Computed values

beta-SiC, Si-site Cu, 3C polytype, charge -2, spin 1/2, about C1 symmetry, nucleus: Si with 4 C at 1.83 to 1.91 Å, 3.05 Å from the atom with the most spin
functional: r2SCAN on HSE06 geometries
remark: the isotropic part lacks core polarization
isotropic hyperfine constant a(²⁹Si): 8.35 MHz
anisotropic ²⁹Si hyperfine constant b (A∥ = a + 2b): -0.60 MHz

diamond cubic Si, substitutional Zn dopant paired with a Co interstitial, charge -1, spin 1, about C3v symmetry, nucleus: Si with 4 Si at 2.34 to 2.39 Å and 1 Co at 2.48 Å, 2.48 Å from the atom with the most spin, mean of 3 alike
functional: PBEsol on HSE06 geometries
remark: the isotropic part lacks core polarization
isotropic hyperfine constant a(²⁹Si): -1.25 MHz
anisotropic ²⁹Si hyperfine constant b (A∥ = a + 2b): -0.61 MHz